First-principles data

Within DFT-PBEsol, the O site occupied by N in a stack of amorphous Al<sub>2</sub>O<sub>3</sub> between two Mo(110) contacts with an extra 6.2 O per nm² (mixed Al/Mo site (1 Al, 3 Mo), 1.0 Å from the electrode's outermost plane at interface 1, 8.9×10¹³ cm⁻²) (remark: one site in one model; the defect moves or rebonds away from this site) is found to have a Bader electrons gained by the electrode from the defect of -0.14 and a net atomic charge of N from Bader analysis of -1.55 e.
wurtzite-type ZnO with lithium substituted on 16.7% and scandium on 16.7% of the cation sites (unstressed single-domain crystal, disorder represented by a single Zn<sub>32</sub>Li<sub>8</sub>Sc<sub>8</sub>O<sub>48</sub> quasirandom cell) was studied in DFT-HSE06 (remark: the same calculation in r2SCAN+rVV10 missed its lab check), where its piezoelectric strain coefficient d<sub>33</sub> equals 47.2 pm/V, its piezoelectric strain coefficient d<sub>31</sub> equals -16.6 pm/V, its piezoelectric strain coefficient d<sub>15</sub> equals -7.3 pm/V and its piezoelectric strain coefficient d33,f of a laterally clamped film, along c equals 21.19 pm/V.
Within RPBE//rev-vdW-DF2, CH<sub>3</sub>CNHCH* dissociation to CH<sub>3</sub>CNCH* + H* at the (111) surface of iridium (remark: not checked against measurements) is found to have a ΔE<sub>r</sub> (each adsorbed species calculated separately) of 0.62 eV.
Within RPBE//rev-vdW-DF2, the step RuO(OH)* + H* → RuO* + H<sub>2</sub>O* on RuAl(100) with Al termination (remark: this method puts whole depositions too far uphill) is found to have a ΔE<sub>r</sub> (each adsorbed species calculated separately) of 1.04 eV.
the reaction Ti(CH3)2Cp2* → Ti(CH2)(CH3)Cp2* + H* on Si-terminated C49-TiSi2(021) (axes a < c < b) was studied in rev-vdW-DF2 (remark: this method missed its lab check), where its E<sub>TS</sub> − E<sub>IS</sub>, with the adsorbed reactant as initial state equals 1.24 eV and its transition-state energy relative to the gas-phase reactant equals -0.02 eV.
Within transition-state theory on RPBE//r²SCAN+rVV10, the reaction BH* → B* + H* (decomposition of an adsorbed fragment; the group's H moves to a surface Si atom that is two bonds from its site) bridging the two atoms of one dimer (Si and Si) on otherwise clean Si(001)-2×1 (2.36 nm² cell) (remark: r2SCAN+rVV10 missed its lab check on barriers) is found to have a decadic logarithm of the kinetic constant for passing over the barrier, k in s⁻¹, at 400 °C of 0.9, a decadic logarithm of the kinetic constant for passing over the barrier, k in s⁻¹, at 600 °C of 3.7, a decadic logarithm of the kinetic constant for passing over the barrier, k in s⁻¹, at 800 °C of 5.4 and a decadic logarithm of the kinetic constant for passing over the barrier, k in s⁻¹, at 1000 °C of 6.6.
Within RPBE//r²SCAN+rVV10, the reaction GaCH3(g) → GaCH3* (adsorption of a growth species) on H-covered AlN(0001) surface with (2×2) periodicity and N adatoms (1.00 nm² supercell) (remark: not checked against measurements; includes a rearrangement of the surface; other bonds change too) is found to have an E<sub>ads</sub> (negative for exothermic adsorption) of -1.16 eV.
the gas-phase dissociation Sb(SiMe3)3⁻ → Sb(SiMe3)2⁻ + SiMe3 was studied in ωB97M-V//ωB97X-D3(BJ) (remark: not checked against measurements; the ion is at best metastable), where its E<sub>diss</sub> at 0 K equals 0.60 eV.
an isolated Ne⁰–Sb⁰ atom pair (lowest state identified, atoms colliding head-on, vs. initial relative kinetic energy) was studied in scalar-relativistic PBE0 (remark: not checked against measurements), where its distance of closest approach at 1 eV equals 2.307 Å, its distance of closest approach at 3 eV equals 1.919 Å, its distance of closest approach at 10 eV equals 1.509 Å, its distance of closest approach at 30 eV equals 1.239 Å, its distance of closest approach at 100 eV equals 0.977 Å and its distance of closest approach at 300 eV equals 0.732 Å.
The etch step HF(g) → F (on 1 Ga) + H (on 1 O) (HF splitting its H-F bond, starting over Ga and O) on amorphous InGaZnO<sub>4</sub> surface with an OH density of 6.9 nm⁻² (1.16 nm² supercell) was studied in RPBE//r²SCAN+rVV10 (remark: not checked against measurements; one patch of a glass that a learned potential made; the surface is metastable, as it has a lower form), where its energy of adsorption before the reaction step (negative if bound) equals -0.51 eV and its ΔE from the separated reactants to the product equals -0.30 eV.
gaseous Ru(CO)3(NCMe) (name: (acetonitrile)tricarbonylruthenium) was studied in ωB97M-V//ωB97X-D3(BJ), where its energy of the optimised cation relative to the vertically ionised molecule equals -0.97 eV and its negative-ion energy change on relaxing from the neutral's geometry equals -0.17 eV.
the dissociative attachment process e + RuI<sub>3</sub> → I + RuI<sub>2</sub>⁻ in the gas phase was studied in B2GP-PLYP-D3(BJ)//ωB97X-D3(BJ) (remark: not checked against measurements), where its thermochemical threshold E<sub>th</sub>(0 K) equals -1.14 eV.
The point defect Na<sub>i</sub> in wurtzite indium(III) nitride was studied in r²SCAN with HSE06 band edges (remark: a lower state may be missing; this method missed its lab check), where its most positive thermodynamically stable charge state equals 1 e and its lowest stable net charge equals 0.00 e.
Within PBEsol (partly with r²SCAN force constants) + T-matrix and Boltzmann transport, the point defect Nb<sub>C</sub> in 3C-silicon carbide in #216 (1×10²⁰ cm⁻³ defects in the +1 charge state, Nb displaced from the lattice site on relaxation, without phonon–carrier scattering) (remark: the same calculation in r2SCAN missed its lab check on dopants that give free carriers; the defect's scattering is probably a little low; from a small supercell, whose images affect the defect strongly) is found to have a mean phonon-defect scattering rate τ⁻¹ at a frequency of 2 THz of 1.8 ns⁻¹, a mean phonon-defect scattering rate τ⁻¹ at a frequency of 3 THz of 33 ns⁻¹, a mean phonon-defect scattering rate τ⁻¹ at a frequency of 4 THz of 480 ns⁻¹, a mean phonon-defect scattering rate τ⁻¹ at a frequency of 6 THz of 120 ns⁻¹, a mean phonon-defect scattering rate τ⁻¹ at a frequency of 8 THz of 200 ns⁻¹ and a mean phonon-defect scattering rate τ⁻¹ at a frequency of 12 THz of 170 ns⁻¹.
Within LAK on r²SCAN geometries, an O atom (bonded to 2 Ga and 1 Zn at 1.84 to 1.97 Å) in amorphous mixed oxide of indium, gallium and zinc in the atomic proportions 2:2:1 (melt-quench model no. 2, without defects) (remark: such values missed their lab check; a learned potential made the glass) is found to have a ¹⁷O quadrupolar coupling constant C_Q of 5.23 MHz.
Within optB88-vdW//rev-vdW-DF2, PFO* dissociation to PO* + F* at the (0001) surface of ruthenium (remark: the same calculation in rev-vdW-DF2 missed its lab check) is found to have an E<sub>TS</sub> − E<sub>IS</sub>, with the adsorbed reactant as initial state of 0.82 eV.